{"compound": "the gas-phase reaction MoH2Cp2 + Si(OH)(OSiH3)3 → MoH(OSi(OSiH3)3)Cp2 + H2", "system": "second reactant: a molecular model of a lone silanol; surface modeled: silica", "method": "PBE0-D3(BJ)//ωB97X-D3(BJ)", "remark": "not checked against measurements", "reaction enthalpy at 298 K [kJ/mol]": -9.8}
{"compound": "reaction Ru(acac)3* + O* → Ru(acac)2* + CH3C(O)2CHC(CH3)O* on Ru(0001)", "system": "acac: acetylacetonate", "method": "rev-vdW-DF2", "remark": "this method puts whole depositions too far uphill; an adsorbed state has a lower form, perhaps behind a barrier", "reaction energy (each species adsorbed separately) [eV]": -0.74}